First-principles data

We ran DFT (r2SCAN) on CdSnS2 (Pmmm, No. 47) and found that its N(E) within ~0.4 eV of EF is 0.064 states/eV per atom.